Simulation summary

1. La-Nb co-doped m-ZrO₂ (P21/c), 6.25 cat% La and 6.25 cat% Nb, in-plane lattice fixed to the polar phase's (001) plane at 0% biaxial strain, most stable orientation of this phase, one Zr₂₈La₂Nb₂O₆₄ special quasirandom structure: r²SCAN+rVV10 mean Born dynamical charge of La 4.36 e, mean Born dynamical charge of Zr 5.33 e, mean Born dynamical charge of Nb 6.31 e, mean Born dynamical charge of O -2.67 e
2. La,F-codoped t-ZrO₂ (P42/nmc) with 12.5% La on the cation sublattice and 6.25% F on the anion sublattice, relaxed lattice parameters and positions (zero stress), one Zr₂₈La₄O₆₀F₄ SQS, no configurational averaging: r²SCAN+rVV10 (remark: the tetragonal cell is distorted, and is tetragonal only on average) mean Born dynamical charge of La 4.24 e, mean Born dynamical charge of Zr 5.37 e, mean Born dynamical charge of F -1.58 e, mean Born dynamical charge of O -2.68 e
3. La/Mo co-substituted Pca2₁ HfO₂ (La on 6.25% of cation sites, Mo on 3.12% of cation sites), relaxed lattice parameters and positions (zero stress), one Hf₂₉La₂MoO₆₄ SQS, no configurational averaging: r²SCAN+rVV10 mean Born dynamical charge of La 4.34 e, mean Born dynamical charge of Hf 5.23 e, mean Born dynamical charge of Mo 6.23 e, mean Born dynamical charge of O -2.60 e
4. tetragonal (P42/nmc) phase of Hf₀.₅Zr₀.₅O₂ doped with La on 12.5% of cation sites, with 3.12% of the O sites vacant for charge compensation, relaxed lattice parameters and positions (zero stress), one Hf₁₄Zr₁₄La₄O₆₂ SQS, no configurational averaging: r²SCAN+rVV10 (remark: the tetragonal cell is distorted, and is tetragonal only on average) mean Born dynamical charge of La 4.22 e, mean Born dynamical charge of Hf 5.23 e, mean Born dynamical charge of Zr 5.37 e, mean Born dynamical charge of O -2.67 e